HSE06 run on Cu6TaNbSe8 (copper tantalum niobium selenide) in F-43m, No. 216, fluorine substituting for selenium (F_Se), Wyckoff position 16e at (0.12, 0.12, 0.12) finished: (+1/0) CTL above the VBM = 1.66 eV, (+1/0) CTL below the CBM = 0.64 eV
r2SCAN with HSE06 band edges run on InGa3O6 in P-1, Dy on In's site (remark: 4f levels left out) finished: (+1/0) CTL above the VBM = 0.76 eV, (+1/0) CTL below the CBM = 3.00 eV
HSE06 run on In6TeO12 in R-3, No. 148, chlorine substituting for oxygen (Cl_O), 18f site at (0.02, 0.22, 0.4) finished: (+1/0) CTL above the VBM = 2.86 eV, (+1/0) CTL below the CBM = 0.01 eV
r2SCAN with HSE06 band edges run on Ba5Bi2O10 (barium bismuth oxide) in Cc, No. 9, interstitial hydrogen (H_i) (remark: further charges may be stable) finished: (+1/-1) CTL above the VBM = 2.09 eV, (+1/-1) CTL below the CBM = 0.70 eV
r2SCAN+rVV10 with HSE06 band edges run on Sn2TeS3 in C2/m, interstitial H finished: (+1/0) CTL above the VBM = 1.03 eV, (+1/0) CTL below the CBM = 0.03 eV
HSE06 run on Tc3Se4I in P21/c, Tc vacancy, site 4e at 0.04 0.06 0.66 (remark: further charges may be stable) finished: (+1/0) CTL above the VBM = 0.14 eV, (+1/0) CTL below the CBM = 1.31 eV, (0/-1) CTL above the VBM = 0.74 eV, (0/-1) CTL below the CBM = 0.70 eV, (-1/-2) CTL above the VBM = 1.26 eV, (-1/-2) CTL below the CBM = 0.19 eV
r2SCAN+rVV10 with HSE06 band edges run on C6H6NNaO3S in P21/c, No. 14, vacancy on the hydrogen sublattice (V_H), Wyckoff position 4e at (0.14, 0.08, 0.8) (remark: further charges may be stable) finished: (0/-1) CTL above the VBM = 2.74 eV, (0/-1) CTL below the CBM = 1.39 eV
r2SCAN with HSE06 band edges run on scheelite-type SrZnF4, fluorine self-interstitial (F_i) (remark: further charges may be stable) finished: (0/-1) CTL above the VBM = 2.84 eV, (0/-1) CTL below the CBM = 4.76 eV
r2SCAN+rVV10 with HSE06 band edges run on HfMo2O8 in P-31c, Cl on O's site, site 12i at 0.05 0.36 0.8 (remark: further charges may be stable) finished: (+1/0) CTL above the VBM = 3.57 eV, (+1/0) CTL below the CBM = 1.09 eV
r2SCAN with HSE06 band edges run on AgScS2 (silver scandium sulfide) in P-3m1, No. 164, zirconium substituting for scandium (Zr_Sc) (remark: further charges may be stable) finished: (+1/0) CTL above the VBM = 1.92 eV, (+1/0) CTL below the CBM = 0.01 eV
HSE06 run on SrCu2O4 (strontium copper oxide) in I41/a, No. 88, vacancy on the strontium sublattice (V_Sr) finished: (0/-2) CTL above the VBM = 1.26 eV, (0/-2) CTL below the CBM = 1.05 eV
r2SCAN+rVV10 with HSE06 band edges run on intermetallic Y3Au3Bi4 in I-43d, No. 220, interstitial hydrogen (H_i) finished: (+1/0) CTL above the VBM = 0.65 eV, (+1/0) CTL below the CBM = 0.09 eV, (0/-1) CTL above the VBM = 0.66 eV, (0/-1) CTL below the CBM = 0.08 eV